MACE-MPA-0 (machine-learned potential) predicts that a neutral magnesium vacancy defect (Vac_Mg) (12-fold site) in CaMg8Al4 (C2/m) (26-atom cell, chemical potentials of the pure elements) has a defect formation enthalpy ΔH_f of 0.76 eV.